| crystal | space group | system | functional | remark | work function [eV] | measured |
|---|---|---|---|---|---|---|
| θ-TaN | - | (11-20) surface plane, 10.2 Å slab | PW91 | - | 4.47 | TaN (phase not stated): work function 4.3 eV (film, approximate, gate metal) |
| TiTaC2 | P4/mmm, No. 123 | (110) surface plane, 13.3 Å slab | optB88-vdW | - | 4.16 | - |
| NbFeSb | F-43m, No. 216 | (110) surface plane, 10.5 Å slab | DFT-LDA | doubtful | 4.39 | - |
| Co2PtPd | Pmmm, No. 47 | (110) surface plane, 8.7 Å slab | DFT (PBE) | - | 5.05 | - |
| ZrTaCN | P3m1 | (11-20) surface, 4.7 Å film | DFT (PBE) | - | 3.68 | - |
| RbMoRuAs2 | I-4m2, No. 119 | (100) surface plane, 7.8 Å slab | DFT (PBE) | - | 3.78 | - |
| Ir3Rh | C2/m, No. 12 | (010) surface plane, 6.8 Å slab | DFT-LDA | - | 4.62 | - |
| Mo | Im-3m | (001) surface, 6.3 Å film | RPBE | - | 3.71 | work function 4.53 eV (bcc, single crystal, (001) face) |
| Ti2SO | Imm2 | (010) surface, 9.2 Å film | DFT (PBEsol) | - | 3.67 | - |
| Ca3Cu2O4Cl2 | I4/mmm, No. 139 | (101) surface plane, 7.6 Å slab | DFT (PBE) | - | 5.34 | - |
| NiFe | R-3m, No. 166 | (11-20) surface plane, 8.8 Å slab | PW91 | - | 4.34 | - |
| ReFe3 | P63/mmc, No. 194 | (10-11) surface plane, 8.8 Å slab | DFT (PBEsol) | doubtful | 4.66 | - |
| TiNbCN | P4/mmm, No. 123 | (110) surface plane, 8.8 Å slab | WC | - | 3.34 | - |
| NiSe | P4/nmm, No. 129 | sheet, number of layers: 2 | DFT-LDA | - | 4.75 | - |
| RuPt | P-6m2, No. 187 | (11-20) surface plane, 6.9 Å slab | DFT (PBEsol) | - | 5.10 | - |
| InS | - | Sb at the S position in a sheet, 25% Sb-doped | DFT (PBE) | doubtful | 6.10 | - |
| PdNiSi2 | Pmn21 | (010) surface, 5.4 Å film | DFT (PBE) | - | 4.93 | - |
| TiSi | Cmmm, No. 65 | (010) surface plane, 6.2 Å slab | DFT (PBEsol) | - | 3.67 | - |
| Sb2Se2Te | R3m, No. 160 | sheet, number of layers: 3 | vdW-DF-cx | doubtful | 5.55 | - |
| InSb | - | (100) film, about 12 Å thick, with As for the outermost Sb | rVV10 | - | 4.79 | - |
| CdAg | P-6m2, No. 187 | (11-20) surface plane, 7.5 Å slab | DFT (PBEsol) | - | 4.18 | - |
| FeCo2 | - | (0001) film, slab thickness ca. 12 Å, Miller indices {111} in the underlying cubic lattice, Pt substitution at the outermost Co positions | DFT (PBEsol) | - | 5.17 | - |
| In | - | (111) film, with a thickness of about 10 Å | PBEsol+D3 | - | 3.87 | - |
| NbC | - | (110) film, about 13 Å thick, with tungsten in place of the outermost niobium | DFT (PBEsol) | - | 4.83 | - |
| Y3ICl2 | - | sheet | r2SCAN meta-GGA | - | 4.45 | - |
| NbMoSe4 | Pmma | sheet, 3 layers | PBE+rVV10L | - | 5.59 | - |
| C54-TiSi2 | - | (001) surface plane, 10.6 Å slab | DFT (PBE) | - | 3.68 | TiSi2 (Fddd): work function 3.95 eV |
| BaIn2Al2 | Imm2, No. 44 | (010) surface plane, 9.5 Å slab | DFT (PBEsol) | - | 3.67 | - |
| Zr2TaC3 | P-3m1, No. 164 | (10-10) surface plane, 5.6 Å slab | DFT-LDA | - | 3.79 | - |
| MnNiAl2 | P4/mmm, No. 123 | (110) surface plane, 3.9 Å slab | rev-vdW-DF2 | - | 4.68 | - |
| Co2InSb | P21, No. 4 | (100) surface plane, 14.8 Å slab | DFT (PBEsol) | - | 4.21 | - |
| Mo3S4Se2 | - | As at the S position (site 4 of 4) in a sheet, on 1 of 12 sublattice sites | r²SCAN+D3(BJ)-ATM | doubtful | 6.04 | - |